First-principles data

SrNiSO6 (P312), +1% biaxial strain in the (0001) plane, other dimensions held by HSE06 (remark: doubtful) → orientationally averaged effective hole mass (harmonic average) 3.162 m_0
ZrLuSbO₆ (P312) by PBEsol+SOC (remark: doubtful) → orientationally averaged effective hole mass (harmonic average) 2.191 m_0
CH₄N₂Se (Pnma), on the lattice of CH4N2S by rVV10 (remark: doubtful) → orientationally averaged effective hole mass (harmonic average) 0.890 m_0
CaBaPBr (R3̄m) by PBEsol (remark: doubtful) → orientationally averaged effective hole mass (harmonic average) 5.096 m_0
PbNa₂SiSe₄ (I4̄2m) by r²SCAN → orientationally averaged effective hole mass (harmonic average) 0.777 m_0
Ga₄B₃P₇ (R3) by MVS → orientationally averaged effective hole mass (harmonic average) 0.296 m_0
Ga₃Fe (P4₂/mnm), +6.75% shear strain between [100] and [001] by LDA → orientationally averaged effective hole mass (harmonic average) 0.667 m_0
TiAlCuSe₄ (I4̄) by SCAN (remark: doubtful) → orientationally averaged effective hole mass (harmonic average) 1.397 m_0